## the reaction PF3* → PF2* + F* on Co/Si-terminated CoSi(100)
rev-vdW-DF2 results
F-P distance in the transition state (breaking bond): 2.08 Å
magnitude of the transition state's imaginary frequency (rigid slab): 174 cm-1
net Bader charge on the adsorbate in the transition state: -0.52 e
zero-point correction to the forward barrier: -0.04 eV

## decomposition PF* → F* + P* on the Si-terminated RhSi(011) slab (MnP prototype, axes b < a < c)
rev-vdW-DF2 results
F-P distance in the transition state (breaking bond): 1.76 Å
magnitude of the transition state's imaginary frequency (rigid slab): 98 cm-1
net Bader charge on the adsorbate in the transition state: -0.14 e
zero-point correction to the forward barrier: -0.02 eV